Calculated properties

When delta′-Ti2N (I41/amd) is calculated with DFT (r2SCAN), the shear modulus μ is 115 GPa and the Young's modulus E is 287 GPa.
We ran r²SCAN+U on trirutile-type Ta2NiO6 and found that its shear modulus μ is 95 GPa and its Young's modulus E is 249 GPa.
We ran r²SCAN+rVV10 on TlCa2Cl5 (Cmcm) and found that its shear modulus μ is 11 GPa and its Young's modulus E is 28 GPa.
We ran r²SCAN+U on triclinic LuCo8O16P3F4 (P1) and found that its shear modulus μ is 30 GPa and its Young's modulus E is 83 GPa.
When 1T-HfS2 is calculated with r²SCAN+D4, the shear modulus μ is 24 GPa and the Young's modulus E is 59 GPa.
When cubic RhSrAs (P213) is calculated with DFT (r2SCAN), the shear modulus μ is 20 GPa and the Young's modulus E is 56 GPa.
When monoclinic Mn15Sr8NaSb16 (Cm) is calculated with r²SCAN+rVV10, the shear modulus μ is 24 GPa and the Young's modulus E is 61 GPa.
When cubic Bi4GaIn3 (P-43m) is calculated with r²SCAN+rVV10, the shear modulus μ is 17 GPa and the Young's modulus E is 45 GPa.
When HoY3Fe4Ge8O28 (P1) is calculated with r²SCAN+U, the shear modulus μ is 38 GPa and the Young's modulus E is 103 GPa.
We ran DFT (r2SCAN) on orthorhombic PbCu2Y2 (Cmmm) and found that its shear modulus μ is 32 GPa and its Young's modulus E is 83 GPa.
When HoAl2Si2 (P-3m1) is calculated with DFT (r2SCAN), the shear modulus μ is 47 GPa and the Young's modulus E is 120 GPa.
When orthorhombic C6H4B2O4 (Pbca) is calculated with r²SCAN+rVV10, the shear modulus μ is 6 GPa and the Young's modulus E is 16 GPa.